r2SCAN gives a B substitutional on Ga neighboring a N self-interstitial in wurtzite GaN (q = +2, point group Cs) a mean distance from N to 2 N neighbours (for the defect's N) of 1.401 Å, a mean distance from B to 3 N neighbours (for the defect's B) of 1.460 Å and a net spin moment of 1 μB.